Simulation summary

Compound, Case, Method, Remark, E_ads (negative for stable adsorption) [eV]
"AlMe3 adsorbed on chlorinated rutile TiO2(110), with 2.6 terminal Cl and 2.6 bridging Cl per nm²", molecularly adsorbed at 0.87 per nm², RPA@PBEsol//r2SCAN+rVV10, "not checked against measurements; depends on the slab's thickness; counts from the monomer, though the vapour can be largely dimers; at best metastable, as a reacted form is lower in r2SCAN+rVV10", -0.98